Simulation summary

With MS2, we obtain for Nb6InSn (Pm-3) an average DOS within approximately ±0.4 eV of the Fermi level of 1.206 states/eV per atom.